Calculations on cobalt-site nickel (NiCo) in tetragonal LaIrCoSi2 (space group I-4m2) (substituted fraction x = 1/5) with r²SCAN yield a substitution energy E_sub of 0.0 eV.